First-principles data

a-SiOC (9 at.% C, H-free, Si42C10O64 supercell), one He atom, at one cell's lowest site, centred 2.97 Å from the nearest atom of the undisturbed glass, closest contacts He to O 2.98 Å and He to O 2.98 Å / PBE0-D3(BJ) on r2SCAN+rVV10 geometries (remark: not checked against measurements; the glass is a bond-switching model) / solution energy (from the free gas, negative if bound): -0.05 eV
hexagonal GeO2, Cu_i defect / HSE06 (remark: a lower state may be missing; a further charge may be stable; this method missed its lab check) / highest stable charge: 2 e / lowest stable charge: 0.00 e
baddeleyite (ZrO2), Zr_i defect, charge +1, spin 1/2, about C1 symmetry, nucleus: Zr with 7 O at 2.13 to 2.44 Å and 2 Zr at 2.57 to 2.76 Å, part of the defect and with the most spin / DD-PBE0 on HSE06 geometries (remark: hardly checked against measurements for such a metal; the orbital term is left out, and may be large; the isotropic part lacks core polarization) / axial ⁹¹Zr hyperfine coupling b (A∥ = a + 2b): -18.3 MHz
Ta2N (P-31m, no. 162), titanium diffusion by exchange with a vacancy, on Ta's site, paired with a vacancy of Ta / r²SCAN (remark: not checked against measurements; activation energies built on it missed their lab check) / migration barrier (within the (001) plane): 3.57 eV / upper bound on the migration barrier (in all three dimensions): 4.17 eV / top of the highest hop in which the guest moves (above the lowest guest-vacancy pair): 3.57 eV
Sn-doped polar orthorhombic HfO2 (Pca2₁) with Sn on 12.5% of cation sites, stress-free, one quasi-random Hf28Sn4O64 cell, lowest unconstrained path found for polarization reversal in 32 formula units / HSE06 on r2SCAN+rVV10 geometries (remark: not checked against measurements; the saddle is unconfirmed) / switching barrier: 3.9 meV per formula unit
a-HfO2/a-SiO2 MIM structure (TiN(001) electrodes, added O dose of 1.7 × 10¹⁴ atoms/cm²), F on O's site (2.1 Å into the amorphous SiO2 from the electrode's outer plane; nearest its centre are F at 0.0 Å, Si at 1.6 Å and Ti at 2.2 Å) in a stack / PBEsol on r2SCAN geometries (remark: atoms' shifts narrowly missed their lab check; one small model of the interface) / initial-state O 1s binding-energy shift caused by the defect (mean over 3 atoms 3.2 Å from the defect's centre): 0.05 eV / initial-state N 1s binding-energy shift caused by the defect (one atom 3.2 Å from the defect's centre): 0.06 eV / initial-state Si 2p binding-energy shift caused by the defect (one atom 3.3 Å from the defect's centre): 0.12 eV / initial-state Si 2p binding-energy shift caused by the defect (one atom 3.4 Å from the defect's centre): 0.20 eV / initial-state Ti 2p binding-energy shift caused by the defect (one atom 3.5 Å from the defect's centre): 0.02 eV / initial-state Si 2p binding-energy shift caused by the defect (one atom 3.6 Å from the defect's centre): 0.23 eV
reactant complex of the gas-phase abstraction Al(CH3CH(CH3)O)(CH3)2 + CH3 → Al(CH3CH(CH3)O)(CH2)(CH3) + CH4, doublet / ωB97M-V//ωB97X-D3(BJ) (remark: not checked against measurements) / enthalpy at 298 K relative to the separated reactants: -22.9 kJ/mol
gas-phase abstraction Ir(EtCp)(chd) + H → Ir(cyclo[C(CH2CH2)CHCHCHCH])(chd) + H2, chd: 1,3-cyclohexadiene / PBE0-D3(BJ)//ωB97X-D3(BJ) (remark: the same calculation in ωB97M-V missed its lab check on transition metals' reaction enthalpies) / reaction enthalpy at 298 K: -6.8 kJ/mol
a free-standing (100) film of 6 cation layers cut from antipolar orthorhombic (Pbca) HfO2, indexed on a 10.0 × 5.2 × 5.0 Å cell, with 2 NH3 taken up on each face per 26 Å² cell / r2SCAN+rVV10 (remark: not checked against measurements) / spacing between cation layers 1 and 2 (counted from the surface, mean of both faces): 2.285 Å / spacing between cation layers 2 and 3 (counted from the surface, mean of both faces): 2.688 Å / spacing between cation layers 3 and 4 (counted from the surface, mean of both faces): 2.298 Å
product complex of the vapor-phase ligand redistribution NbF5 + Zn(C2H5)2 → Nb(C2H5)F4 + Zn(C2H5)F, singlet / r2SCAN-D4//ωB97X-D3(BJ) (remark: not checked against measurements) / enthalpy at 298 K relative to the separated reactants: -64.8 kJ/mol
W (Im-3m, no. 229), carbon atoms inserted at random interstitial positions, 6.0 per 100 lattice sites, atoms at rest, averaged over directions / LDA + Kubo-Greenwood on PBEsol geometries (remark: not checked against measurements; spin-orbit coupling, which is left out, would probably raise it) / residual resistivity: 37.0 μΩ cm / residual resistivity per defect concentration: 6.2 μΩ cm per % of sites
self-trapped holes (a peroxide at charge +2) in amorphous In-Ga-Zn oxide (In:Ga:Zn = 1:3:6), on atoms within a few Å of an O site at the top of the valence band, originally bonded to Zn at 1.93 Å, Zn at 2.02 Å, Zn at 2.03 Å, Zn at 2.13 Å / r²SCAN (remark: a learned potential made the glass; not checked against measurements, and a related check on crystals missed; a single hole may be bound too weakly; one site in one model; includes a lasting rearrangement of the glass; a lower form of another sort isn't counted; the holes would rather be in the valence band) / effective correlation energy U: -0.61 eV
amorphous phase of In-Ga-Zn-O with 5:1:3 cation stoichiometry, In atom (neighbours O at 2.10, 2.13, 2.16, 2.17 and 2.37 Å; nearest metal Zn at 3.14 Å; 4.16 Å from the defect) at an O vacancy (charge +1; the missing O was bonded to 3 In and 1 Zn; nearest metals Zn at 1.8 Å, In at 2.1 Å, In at 2.2 Å, In at 2.8 Å and Zn at 3.0 Å) / r²SCAN (remark: a learned potential made the glass; it may ionize in a larger cell; this form is never the stable one in HSE06) / net s spin on the atom (in its PAW sphere): 0.006 electrons / net p spin on the atom (in its PAW sphere): 0.001 electrons / net d spin on the atom (in its PAW sphere): 0.000 electrons
wz-CoO(0001) with 5.7 bridging OH nm⁻², as a model of the native oxide on cobalt, tricarbonyl(trimethylenemethane)ruthenium adsorbed, 1.40 nm² cell, gas at 10 Pa / transition-state theory on optB88-vdW//r2SCAN+rVV10 (remark: not checked against measurements; this method nearly closes the oxide's gap) / log10 of the equilibrium fractional coverage by the intact molecule, ignoring reactions (250 °C): -7.6
an isolated pair of neutral H and Cr atoms, lowest electronic state found, head-on collision, by centre-of-mass energy / scalar-relativistic Hartree-Fock (remark: not checked against measurements) / distance of closest approach (at 1 eV): 1.221 Å / distance of closest approach (at 3 eV): 1.100 Å / distance of closest approach (at 10 eV): 0.885 Å / distance of closest approach (at 30 eV): 0.649 Å / distance of closest approach (at 100 eV): 0.4365 Å / distance of closest approach (at 300 eV): 0.2827 Å
OH/NH-covered β-Si3N4(0001), with 6.0 OH nm⁻² and 6.0 NH nm⁻², reaction O-[C3H9Si]* + HfCl4 → O-HfCl3* + [C3H9Si]Cl at a full inhibitor layer of (dimethylamino)trimethylsilane (bound by SiMe3(NMe2) + H* → SiC3H9* + C2H7N; 2.0 per nm²), 1.50 nm² cell / rev-vdW-DF2//r2SCAN+rVV10 (remark: not checked against measurements; the slab has a lower form) / transition-state energy (relative to the separated reactants): 1.74 eV / activation barrier (from the adsorbed state): 1.99 eV / reaction energy (from the separated reactants to the adsorbed products): 0.64 eV / reaction energy (from the separated reactants to the separated products): 0.80 eV